* bare W(110), reaction MoCl5 → MoCl4* + Cl* at a full inhibitor layer of aniline (bound by aniline → C6H6N* + ½ H2; 2.0 per nm²), 1.48 nm² cell: optB88-vdW//r2SCAN+rVV10 (remark: not checked against measurements; other bonds change too) reaction energy (from the separated reactants to the adsorbed products) -4.76 eV